{"formula": "LaPdGa2Si", "sg": "Imm2", "xc": "r²SCAN+SOC", "electronic DOS in a window of about ±0.2 eV centered on the Fermi energy [states/eV per atom]": 0.243}
{"formula": "Sr3PdAl3Ge2", "sg": "P-62m", "xc": "r²SCAN+SOC", "remark": "doubtful", "electronic DOS in a window of about ±0.2 eV centered on the Fermi energy [states/eV per atom]": 0.416}
{"formula": "Mg4ScAg", "sg": "P4/mmm", "xc": "PBEsol", "electronic DOS in a window of about ±0.2 eV centered on the Fermi energy [states/eV per atom]": 0.704, "isotropic shear modulus μ (Hill approximation) [GPa]": 27.03, "Hill-averaged Young's modulus [GPa]": 68.47, "elastic constant C11 [GPa]": 73.16, "elastic constant C12 [GPa]": 38.92, "elastic constant C13 [GPa]": 40.67}
{"formula": "HfTiSi", "sg": "P4/nmm", "xc": "r²SCAN+SOC", "electronic DOS in a window of about ±0.2 eV centered on the Fermi energy [states/eV per atom]": 0.777, "energy relative to the P-62m phase [meV/atom]": 27.05}
{"formula": "Hf5Cr", "sg": "Cmmm", "xc": "vdW-DF3-opt1", "electronic DOS in a window of about ±0.2 eV centered on the Fermi energy [states/eV per atom]": 1.177}
{"formula": "Y2S", "sg": "P4/nmm", "xc": "LAK", "electronic DOS in a window of about ±0.2 eV centered on the Fermi energy [states/eV per atom]": 0.640}
{"formula": "Ti4InGa", "sg": "C2/m", "xc": "r2SCAN", "remark": "doubtful: it relaxed to a cell whose proportions differ from the given one's by over 8%", "electronic DOS in a window of about ±0.2 eV centered on the Fermi energy [states/eV per atom]": 0.599, "isotropic shear modulus μ (Hill approximation) [GPa]": 53.79, "Hill-averaged Young's modulus [GPa]": 140.6, "polycrystalline Poisson's ratio ν (Hill average)": 0.306, "aggregate compressional wave velocity VP [km s⁻¹]": 5.657, "speed of sound (shear waves, polycrystal) [km s⁻¹]": 2.988}
{"formula": "GaGe2Bi", "sg": "I-42d", "xc": "PBEsol", "electronic DOS in a window of about ±0.2 eV centered on the Fermi energy [states/eV per atom]": 0.109, "isotropic shear modulus μ (Hill approximation) [GPa]": 26.25, "Hill-averaged Young's modulus [GPa]": 67.29, "elastic constant C11 [GPa]": 75.70, "elastic constant C12 [GPa]": 39.00, "elastic constant C13 [GPa]": 38.71}